Formula & Space group & System & Theory & Remark & Energy change of the overall reaction per etched atom [eV] \\
\hline
solid LaF3 & P-3c1 & etch reaction LaF3(s) + 3 HI(g) → LaI3(g) + 3 HF(g) & RPBE//r2SCAN+rVV10 & only r2SCAN+rVV10 has a lab check's verdict & 2.86 \\
LiF(100) & - & reaction Li* + F* + C2H6(g) → Li vacancy + Li(C2H5)(g) + HF(g) at a top Li atom (originally bonded to 5 F), simulation cell with a 1.18 nm² cross-section parallel to the surface & HSE06-D3(BJ)//r2SCAN+rVV10 & r2SCAN+rVV10 missed its lab check on which materials etch & 6.98 \\
CaO(100) at zero adsorbate coverage & - & reaction Ca* + 2 H(Me2amd)(g) → Ca vacancy holding 2 H + Ca(Me2amd)2(g) (Me2amd = N,N'-dimethylacetamidinate) at a top Ca atom (originally bonded to 5 O), simulation cell with a 1.37 nm² cross-section parallel to the surface & rev-vdW-DF2//r2SCAN+rVV10 & r2SCAN+rVV10 missed its lab check on which materials etch & 1.26 \\
α-AlF3(01-12) at its fivefold-coordinated site & - & reaction Al* + 3 F* + 2 CH3CN(g) → Al vacancy + AlF3(CH3CN)2(g) at a top Al atom (originally bonded to 5 F), simulation cell with a 1.92 nm² cross-section parallel to the surface & RPBE//r2SCAN+rVV10 & not checked against measurements & 1.92 \\
CuCl2(001) & - & reaction Cu* + 2 Cl* + C2H6(g) → Cu vacancy + CuCl(C2H5)(g) + HCl(g) at a top Cu atom (originally bonded to 4 Cl), simulation cell with a 1.67 nm² cross-section parallel to the surface & r2SCAN+rVV10 & this method missed its lab check on which materials etch; a lower magnetic state may exist & 4.94 \\
solid ZnF2 & P42/mnm & etch reaction ZnF2(s) + 2 HI(g) → ZnI2(g) + 2 HF(g) & rev-vdW-DF2//r2SCAN+rVV10 & only r2SCAN+rVV10 has a lab check's verdict & 0.46 \\
amorphous ZrF4 & - & reaction Zr* + 4 F* + 3 HCl(g) → Zr vacancy + ZrFCl3(g) + 3 HF(g) at a top Zr atom (originally bonded to 6 F), 1.39 nm² cell & ωB97M-V//r2SCAN+rVV10 & r2SCAN+rVV10 missed its lab check on which materials etch; one site of one small amorphous model & 3.63 \\
bulk CoCl2 & R-3m & etch reaction CoCl2(s) + DME(g) → CoCl2(DME)(g) (DME = 1,2-dimethoxyethane) & RPBE//r2SCAN+rVV10 & only r2SCAN+rVV10 has a lab check's verdict & 0.11 \\
solid MgF2 & P42/mnm & etch reaction MgF2(s) + 2 NH3(g) → MgF2(NH3)2(g) & r2SCAN+rVV10 & - & 2.06 \\
LaCl3(10-10) & - & reaction La* + 3 Cl* + HI(g) → La vacancy + LaCl2I(g) + HCl(g) at a top La atom (originally bonded to 8 Cl), simulation cell with a 1.96 nm² cross-section parallel to the surface & rev-vdW-DF2//r2SCAN+rVV10 & r2SCAN+rVV10 missed its lab check on which materials etch & 4.57 \\
solid CuO & P21/c & etch reaction CuO(s) + 2 HCOOH(g) → Cu(HCOO)2(g) + H2O(g) & rev-vdW-DF2//r2SCAN+rVV10 & only r2SCAN+rVV10 has a lab check's verdict; r2SCAN+rVV10 distorts this crystal's cell & 0.71 \\
NiCl2(10-14) & - & reaction Ni* + 2 Cl* + CNCH3(g) → Ni vacancy + NiCl2(CNCH3)(g) at a top Ni atom (originally bonded to 5 Cl), simulation cell with a 1.44 nm² cross-section parallel to the surface & ωB97M-V//r2SCAN+rVV10 & not checked against measurements; another spin state is close in energy & 2.35 \\
Co(0001) surface with an adatom & - & reaction Co* + 2 Hacac(g) → Co(acac)2(g) + H2(g) at the added Co atom (originally bonded to 3 Co), simulation cell with a 1.31 nm² cross-section parallel to the surface & r2SCAN+rVV10 & not checked against measurements; another spin state is close in energy & -0.52 \\
amorphous HfO2 surface with an F coverage of 6.7 nm⁻² & - & reaction Hf* + 4 F* + Hacac(g) → Hf vacancy + HfF3(acac)(g) + HF(g) at a top Hf atom (originally bonded to 5 F and 1 O), simulation cell with a 1.19 nm² cross-section parallel to the surface & r2SCAN+rVV10 & this method missed its lab check on which materials etch; one patch of a glass that a learned potential made; the surface is metastable, as it has a lower form & 4.01 \\
surface-fluorinated wurtzite ZnO(10-10), θ(F) = 11.9 nm⁻² & - & reaction Zn* + 2 F* + SiCl4(g) → Zn vacancy + ZnFCl(g) + SiFCl3(g) at a top Zn atom (originally bonded to 4 F and 1 O), simulation cell with a 1.34 nm² cross-section parallel to the surface & RPBE//r2SCAN+rVV10 & r2SCAN+rVV10 missed its lab check on which materials etch; the surface is metastable, as it has a lower form & 0.32 \\
MgCl2(10-14) & - & reaction Mg* + 2 Cl* + 2 C2H6(g) → Mg vacancy + Mg(C2H5)2(g) + 2 HCl(g) at a top Mg atom (originally bonded to 5 Cl), simulation cell with a 1.56 nm² cross-section parallel to the surface & ωB97M-V//r2SCAN+rVV10 & r2SCAN+rVV10 missed its lab check on which materials etch & 8.28 \\
amorphous AlOF & - & reaction Al* + 3 F* + 2 Al(CH3)3(g) → Al vacancy + 3 AlF(CH3)2(g) at a top Al atom (originally bonded to 4 F and 2 O), in a rebuilt form of the surface, 1.39 nm² cell & HSE06-D3(BJ)//r2SCAN+rVV10 & r2SCAN+rVV10 missed its lab check on which materials etch; one site of one small amorphous model & 4.73 \\
clean (0001)-oriented surface of La2O3 in the hexagonal phase & - & reaction La* + 3 CH3OH(g) → La vacancy holding 3 H + La(OCH3)3(g) at a top La atom (originally bonded to 6 O), simulation cell with a 1.20 nm² cross-section parallel to the surface & rev-vdW-DF2//r2SCAN+rVV10 & r2SCAN+rVV10 missed its lab check on which materials etch & 0.68 \\
fivefold-coordinated site on GaF3(01-12) & - & reaction Ga* + 3 F* + 3 HCOOH(g) → Ga vacancy + Ga(HCOO)3(g) + 3 HF(g) at a top Ga atom (originally bonded to 5 F), simulation cell with a 2.01 nm² cross-section parallel to the surface & HSE06-D3(BJ)//r2SCAN+rVV10 & r2SCAN+rVV10 missed its lab check on which materials etch & 3.64 \\
fluorinated alpha-Al2O3(0001), 15.3 F/nm² & - & reaction Al* + 3 F* + TMEDA(g) → Al vacancy + AlF3(TMEDA)(g) (TMEDA = tetramethylethylenediamine) at a top Al atom (originally bonded to 3 O and 3 F), simulation cell with a 1.37 nm² cross-section parallel to the surface & RPBE//r2SCAN+rVV10 & not checked against measurements & 1.13 \\
fluorinated monoclinic ZrO2(-111), with 18.0 F per nm² & - & reaction Zr* + 4 F* + HCl(g) → Zr vacancy + ZrF3Cl(g) + HF(g) at a top Zr atom (originally bonded to already come out onto the surface, 6.4 Å from its site, and has 6 F), in a rebuilt form of the surface, 1.33 nm² cell & ωB97M-V//r2SCAN+rVV10 & r2SCAN+rVV10 missed its lab check on which materials etch; the surface has many rebuilt forms, and lower ones may exist; the surface is metastable, as it has a lower form & 2.75 \\
solid ScF3 & Pm-3m & etch reaction ScF3(s) + 3 H(Me2amd)(g) → Sc(Me2amd)3(g) + 3 HF(g) (Me2amd = N,N'-dimethylacetamidinate) & ωB97M-V//r2SCAN+rVV10 & only r2SCAN+rVV10 has a lab check's verdict & 4.76 \\
m-ZrO2(-111) fluorinated to 18.0 F per nm² & - & reaction Zr* + 4 F* + 4 Si(CH3)3(OCH3)(g) → Zr vacancy + Zr(OCH3)4(g) + 4 SiF(CH3)3(g) at a top Zr atom (originally bonded to already come out onto the surface, 6.4 Å from its site, and has 6 F), rebuilt surface, 1.33 nm² simulation cell & ωB97M-V//r2SCAN+rVV10 & r2SCAN+rVV10 missed its lab check on which materials etch; the surface has many rebuilt forms, and lower ones may exist; the surface is metastable, as it has a lower form & 2.31 \\
δ-ZnCl2(100) surface & - & reaction Zn* + 2 Cl* + 2 C2H6(g) → Zn vacancy + Zn(C2H5)2(g) + 2 HCl(g) at a top Zn atom (originally bonded to 4 Cl), simulation cell with a 1.82 nm² cross-section parallel to the surface & HSE06-D3(BJ)//r2SCAN+rVV10 & r2SCAN+rVV10 missed its lab check on which materials etch & 5.94 \\
YF3(010) & - & reaction Y* + 3 F* + HCOOH(g) → Y vacancy + YF2(HCOO)(g) + HF(g) at a top Y atom (originally bonded to 8 F), 1.66 nm² cell & rev-vdW-DF2//r2SCAN+rVV10 & r2SCAN+rVV10 missed its lab check on which materials etch & 5.25 \\
SnF4(001) & - & reaction Sn* + 4 F* + 4 CH4(g) → Sn vacancy + Sn(CH3)4(g) + 4 HF(g) at a top Sn atom (originally bonded to 6 F), simulation cell with a 1.65 nm² cross-section parallel to the surface & r2SCAN+rVV10 & this method missed its lab check on which materials etch & 7.90 \\
HfF4(100) & - & reaction Hf* + 4 F* + SiH4(g) → Hf vacancy + HfHF3(g) + SiH3F(g) at a top Hf atom (originally bonded to 6 F), 1.52 nm² cell & RPBE//r2SCAN+rVV10 & r2SCAN+rVV10 missed its lab check on which materials etch & 1.82 \\
Cu(111) surface with an adatom & - & reaction Cu* + HI(g) + PMe3(g) → CuI(PMe3)(g) + 0.5 H2(g) at the added Cu atom (originally bonded to 3 Cu), simulation cell with a 1.37 nm² cross-section parallel to the surface & RPBE//r2SCAN+rVV10 & not checked against measurements & -1.52 \\
bulk HfF4 & C2/c & etch reaction HfF4(s) + 2 HI(g) → HfF2I2(g) + 2 HF(g) & ωB97M-V//r2SCAN+rVV10 & only r2SCAN+rVV10 has a lab check's verdict & 3.43 \\
CaF2(111) & - & reaction Ca* + 2 F* + 2 SiCl4(g) → Ca vacancy + CaCl2(g) + 2 SiFCl3(g) at a top Ca atom (originally bonded to 7 F), simulation cell with a 1.52 nm² cross-section parallel to the surface & RPBE//r2SCAN+rVV10 & r2SCAN+rVV10 missed its lab check on which materials etch & 3.49 \\
fluorinated bixbyite Y2O3(111), with 3.1 F per nm² & - & reaction Y* + 3 F* + CH4(g) → Y vacancy + YF2(CH3)(g) + HF(g) at a top Y atom (originally bonded to 3 O and 3 F), 1.94 nm² cell & HSE06-D3(BJ)//r2SCAN+rVV10 & r2SCAN+rVV10 missed its lab check on which materials etch & 11.16 \\
bare anatase TiO2(101) & - & reaction Ti* + 4 Hacac(g) → Ti vacancy holding 4 H + Ti(acac)4(g) at a top Ti atom (originally bonded to 5 O), 1.55 nm² cell & HSE06-D3(BJ)//r2SCAN+rVV10 & r2SCAN+rVV10 missed its lab check on which materials etch & -0.08 \\